Calculated properties

Substitutional Si on the Hf site neighboring an O vacancy in baddeleyite-type HfO$_2$ was studied in r²SCAN (remark: some electrons of Si_Hf–v_O(-4) may be the host's own), where its (2-/4-) thermodynamic transition level above the valence band edge equals 4.42 eV. Within HSE, substitutional Br on the Se site in Cd$_3$BeSe$_4$ (No. 215) is found to have a (1+/0) thermodynamic transition level above the valence band edge of 2.10 eV and a (1+/0) thermodynamic transition level below the conduction band edge of 0.02 eV. N on O's site in SrSnV2O8 (C2/c) (site 8f at 0.23 0.23 0.21) was studied in HSE, where its (3+/2+) thermodynamic transition level above the valence band edge equals 0.50 eV, its (3+/2+) thermodynamic transition level below the conduction band edge equals 4.35 eV, its (0/1-) thermodynamic transition level above the valence band edge equals 2.33 eV and its (0/1-) thermodynamic transition level below the conduction band edge equals 2.52 eV. A H interstitial defect in VOF$_3$ (No. 14) was studied in DD-RSH-CAM (remark: further charges may be stable), where its (1+/0) thermodynamic transition level above the valence band edge equals 3.93 eV and its (1+/0) thermodynamic transition level below the conduction band edge equals 4.71 eV.